BaBiHfNaO6 [P4/nmm]; SevenNet-0 (machine-learned potential); volume 14.8 Å³ per atom
Hf2O8TiZr [P-42m], -0.5% (001) biaxial strain; PET-OMAD-S (machine-learned potential); energy relative to the unstrained cell 0.678 meV/atom; mean in-plane stress, positive in tension -2.105 GPa
InTe, two-dimensional crystal, +2% in-plane biaxial strain; r2SCAN+rVV10; energy relative to the unstrained cell 5.847 meV/atom; mean in-plane stress, positive in tension 1.153 N/m
Si8TaTi3 [Cm], +1.2% strain applied along the [010] axis; PBEsol; density of states within about 0.4 eV of the Fermi level 0.334 states/eV per atom; energy relative to the unstrained cell 1.699 meV/atom; uniaxial stress, positive in tension 3.200 GPa
GaBNP [P-6m2], on the lattice of AlBNP; PBE+D3 (remark: without LO-TO splitting); top optical phonon 1024 cm⁻¹
Pb2ZrNbO6 [R3m]; TPSS; computed band gap 0.00 eV
Cu2In2S3Se [C2], +1% strain applied along the [010] axis; PET-OMAD-S+D3(BJ) (machine-learned potential); volume 20.9 Å³ per atom
NiO, sheet; PBEsol; density of states within about 0.4 eV of the Fermi level 0.886 states/eV per atom; spin polarisation near the Fermi level -42.28 %; largest spin moment on one atom 0.865 μB